First-principles data

With DFT-PBEsol, we obtain for CaCu₂GeS₄ [I4̄2m, no. 121] (remark: doubtful: two programs disagree under PBEsol) an Im(ñ) at 589 nm of 0.899.
Calculations on PbGe₂Si₅ [Pmm2, no. 25] (under 4 GPa pressure) with DFT-PBEsol (remark: doubtful) yield an Im(ñ) at 589 nm of 1.048.